Calculated properties

## CaAl2La (Fm-3m)
OFR2 results
average DOS within approximately ±0.2 eV of the Fermi level: 0.695 states/eV per atom
⟨v_F⟩: 4.777 10⁵ m/s